When monoclinic LaY₂Lu₃N₆ (C2/m) is calculated with WC (remark: doubtful: it includes the strain energy of another functional's geometry), the energy of mixing from LaY5N6 and LaLu5N6 in the C2/m structure is 7.484 meV/atom.